{"formula": "Pd2Ti", "sg": "I4/mmm, #139", "case": "-1.5% uniaxial strain along [100]", "xc": "r2SCAN", "electronic DOS in a window of about ±0.2 eV centered on the Fermi energy [states/eV per atom]": 0.599, "mean Fermi speed [10⁵ m/s]": 3.547, "energy difference ΔE with respect to the unstrained lattice [meV atom⁻¹]": -1.917, "uniaxial stress σ (positive in tension) [GPa]": 1.492}
{"formula": "Bi3Se4", "sg": "R-3m", "case": "-1% uniaxial strain along [0001]", "xc": "rev-vdW-DF2", "electronic DOS in a window of about ±0.2 eV centered on the Fermi energy [states/eV per atom]": 0.414, "energy difference ΔE with respect to the unstrained lattice [meV atom⁻¹]": 0.176, "uniaxial stress σ (positive in tension) [GPa]": -0.219}